{"compound": "amorphous ZrO2/amorphous Al2O3 heterostructure", "system": "Al atom (bonded to 4 O at 1.77 to 1.87 Å and 1 Al at 2.80 Å; 1.9 Å from the defect's centre; 3.8 Å into the amorphous Al2O3 from the interface) at an O vacancy (charge 0; 4.2 Å into the amorphous Al2O3 from the interface) in a stack", "method": "HSE06 ΔSCF", "remark": "atoms' shifts narrowly missed their lab check; one small model of the interface; the frozen core made Al's shifts 12% off in test molecules", "change in the same atom's Al 2p binding energy on introducing the defect [eV]": -0.17}
{"compound": "non-crystalline In–Ga–Zn oxide with [In]:[Ga]:[Zn] = 2:1:2", "system": "O atom (bonded to 1 In, 1 Ga and 1 Zn; 2.98 Å from the defect) at interstitial H (charge -1; as a hydroxyl; nearest metals In at 2.6 Å, In at 2.7 Å, Ga at 2.7 Å, In at 2.8 Å and In at 3.0 Å)", "method": "DFT (r2SCAN)", "remark": "not checked against measurements; a learned potential made the glass; it may ionize in a larger cell; metals trap two of the electrons, and in HSE06 such forms are almost never as stable as charge +1; includes a lasting rearrangement of the glass; without the cell's charged background, about 0.2 eV higher per unit of positive charge; with the core hole its sign may differ", "initial-state ΔBE(O 1s) vs. the O mean in the defect-free film [eV]": 0.14, "ΔEB(O 1s, initial state) with respect to the same site in the defect-free cell [eV]": -0.05}
{"compound": "the reaction MoO2Br2* → MoO2Br* + Br* on Si-terminated tetragonal MoSi2(112) precovered with 8.1 Cl per nm²", "system": "1.24 nm² cell", "method": "optB88-vdW//rev-vdW-DF2", "remark": "the same calculation in rev-vdW-DF2 missed its lab check on clean surfaces' barriers; the layer has a lower arrangement that the search missed; the barrier may be far too high, as the path may not begin at the reactant's lowest pose; the saddle has no imaginary mode on a rigid slab; the surface itself rearranges; the layer rearranges into a higher form than its reference, and a lower one may exist; may include a further rebuilding of the surface", "transition-state energy relative to the gas-phase reactant [eV]": 0.58}
{"compound": "ferroelectric orthorhombic HfO2", "system": "Mg_Hf–Mg_Hf, charge -1, spin 1/2, about C1 symmetry, nucleus: Hf with 7 O at 2.04 to 2.50 Å, 3.25 Å from the atom with the most spin", "method": "DD-PBE0 on HSE06 geometries", "remark": "this charge is never the stable one; the electron may be partly the host's own", "Voronoi spin population of the atom [electrons]": 0.005}
{"compound": "low-cristobalite SiO2(101) (single-silanol coverage: 4.9 nm⁻²)", "system": "band of the O-H stretch of weakly hydrogen-bonded OH bonded to Hf and Si (mixed with the O-H stretch of hydrogen-bonded OH bonded to Si; one mode per cell) at the reacting site after the step O-HfCl3* + Me2NNH2 → O-HfCl2(NHNMe2)* + HCl (earlier: HfCl4 binds at O-H and loses Cl as HCl), 1.6 nm² per periodic cell", "method": "rev-vdW-DF2", "remark": "not checked against measurements; the product may have lower forms", "IIR per cell (E ⊥ surface) [km/mol]": 1.0}
{"compound": "oxidation of the Si–Ge bond in the SiGe cluster model Si(GeH3)(OH)2-GeH3 by HO2⁻ in water", "system": "2 additional explicit water molecules, 1 M etchant, stepwise oxidation", "method": "ωB97M-V/SMD//B3LYP-D4", "remark": "this method missed its lab check; rough, as its top isn't a saddle; ωB97M-V's barriers for Ge and SiGe are far above those from measured etch rates", "effective activation Gibbs energy at 25 °C (maximum rise above the lowest preceding minimum, reactants included) [kJ/mol]": 29.7, "common logarithm of the transition-state theory (TST) rate per bond per second in 1 molar etchant at 25 °C": 7.6, "per-bond log_10(k_TST/L mol⁻¹ s⁻¹) at 25 °C in the dilute limit": 8.4}
{"compound": "h-BN", "system": "H_i–Si_B, at the measured lattice, charge +1, spin 1/2, about Cs symmetry, nucleus: B with 3 N at 1.42 to 1.47 Å, 2.65 Å from the atom with the most spin, mean of 2 alike", "method": "hybrid DFT (HSE06)", "remark": "this charge is never the stable one; in a test radical the isotropic part was over 25% off the all-electron value", "principal ¹¹B hyperfine coupling constant of smallest magnitude [MHz]": 0.28, "intermediate-magnitude principal value of the ¹¹B hyperfine tensor [MHz]": -1.03, "principal ¹¹B hyperfine coupling constant with the largest absolute value [MHz]": -2.31, "core contribution to A_iso(¹¹B) [MHz]": -0.65}
{"compound": "antipolar Pbca-HfO2 with 6.25% of the host cations replaced by yttrium and 6.25% by tantalum", "system": "in-plane lattice fixed to the polar phase's (001) plane at 0% biaxial strain, most stable orientation of this phase, one Hf28Y2Ta2O64 special quasirandom structure", "method": "r2SCAN+rVV10", "effective CN of Y": 6.8, "average length of bonds to Y [Å]": 2.257, "effective CN of Hf": 6.8, "average length of bonds to Hf [Å]": 2.133, "effective CN of Ta": 6.8, "average length of bonds to Ta [Å]": 2.051}